Calculated properties

Compound	Space group	Theory	Result
Cu3(PO4)F3	R3	r2SCAN+U	principal EFG component V_zz at the Cu site -14.6 ×10²¹ V/m²; EFG asymmetry parameter η at the Cu site 0.29; Cu NQCC (absolute value) 77.8 MHz; highest-frequency Cu NQR line 39.4 MHz; principal EFG component V_zz at the P site 2.63 ×10²¹ V/m²; EFG asymmetry parameter η at the P site 0.00
Tl2TiBr2Cl4	C2/m	r2SCAN+rVV10	energy separation between the two highest valence bands 0.01 eV